Calculated properties

NiMn2Ti3(PO4)6 (space group R3) by r2SCAN+U => bulk modulus B 132 GPa
tetragonal HfPt8 (space group I4/mmm) by r2SCAN+rVV10 => bulk modulus B 271 GPa
tetragonal Zn2SiSe4 (space group I-4) by r2SCAN => bulk modulus B 47 GPa
Fe6CoSi (space group R-3m) by r2SCAN => bulk modulus B 182 GPa
hexagonal PrPtIn (space group P-62m) by r2SCAN => bulk modulus B 99 GPa
triclinic BaBS3 (space group P1) by r2SCAN => bulk modulus B 27 GPa
tetragonal Mg2TiIn4 (space group I4/mmm) by r2SCAN => bulk modulus B 62 GPa
rhombohedral ScTi2N2 (space group R-3m) by r2SCAN => bulk modulus B 191 GPa